{"compound": "the aqueous reaction HF + SiF2(NH2)2 → NH3 + SiF3(NH2)", "system": "undissociated molecules at 1 mol/L in pure water, no explicit solvent", "method": "LC-ωPBE-D3(BJ)/SMD//B3LYP-D4", "remark": "checked against only a few measurements; the continuum hydrates HF too weakly", "G(products) − G(reactants) at 25 °C [kJ mol⁻¹]": -58.2}